Calculated properties

HSE06-D3(BJ) predicts that the band of the symmetric C-H stretch of CH3 bonded to Si (2 modes per cell) at the reacting site after the step N-H* + SiMe3Cl → N-SiMe2Cl* + CH4 on β-Si3N4(0001) with 6.0 NH2/nm² and 6.0 NH/nm² (1.5 nm² cell) (remark: the product may have lower forms) has a bond length averaged over the stretching bonds of 1.093 Å. r2SCAN+rVV10 gives the band of the Si-H stretch of SiH3 bonded to Si (2 modes per cell) at the reacting site after the step Si2H6(g) → Si2H5* + H* (at two bonded surface atoms (bare Si and bare Si)) on otherwise H-passivated (110) surface of Si (1.3 nm² cell) (remark: the product may have lower forms) a bond length averaged over the stretching bonds of 1.486 Å and a Cartesian spring constant between the bonded atoms along the internuclear axis of 16.6 eV/Å². r2SCAN+rVV10 predicts that the band of the antisymmetric Si-N stretch of NH bonded to two Si (one mode per cell) at the reacting site after the step N-H* + SiMe3(NMe2) → N-SiMe3* + HNMe2 on NH2-terminated α-cristobalite SiO2(101) (4.9 NH2/nm²) (1.6 nm² cell) (remark: one of several forms of this termination; the product may have lower forms) has a bond length averaged over the stretching bonds of 1.714 Å, a Cartesian spring constant between the bonded atoms along the internuclear axis of 20.6 eV/Å² and a relative contribution of the named vibration to the band of 67 %.